Computed values

We ran SCAN+rVV10 on In2ZnCu2Se3S2 (space group Cm) (remark: doubtful: it includes the strain energy of another functional's geometry) and found that its ΔE_mix vs. Cm Cu2ZnIn2S5 and Cm Cu2ZnIn2Se5 is 1.245 meV atom⁻¹.